Crystal	Symmetry	Case	Theory	Remark	Density of states within about 0.4 eV of the Fermi energy [states/eV per atom]
TaWTe4	P-6m2	neutral vacancy on the W sublattice, 24-atom cell	r²SCAN+rVV10	-	0.613
WNbSi4	C2/m	neutral Si antisite on the W site, 36-atom cell	GGA-PBE	-	0.249
MnP-type NiSi	Pnma	Sb incorporated on the Si sublattice, 1 in 16	r²SCAN+rVV10	-	0.271
PtSeTe	P3m1	Al incorporated on the Pt sublattice, 1 in 9	r²SCAN+D3(BJ)	-	0.266
TaMoS4	P-6m2	As incorporated on the S sublattice (next to 3 Ta), under -1.2% of biaxial strain in the (0001) plane, 25% As	PBE+D3(BJ)	doubtful	0.319
rocksalt TiN	Fm-3m	neutral vacancy on the N sublattice, 54-atom cell	optB86b-vdW	-	0.414
C15 ZrMo2	Fd-3m	neutral Zr vacancy, 24-atom cell	r²SCAN	-	0.787
YB12	Fm-3m	-	LDA	doubtful	0.076